We ran RPBE on S grain-boundary diffusion in fcc Rh along the Σ5 (310)[001] symmetric tilt boundary (remark: the same calculation in r2SCAN missed its lab check) and found that its energy of the segregated solute minus that at its most stable site in bulk Rh is -1.65 eV.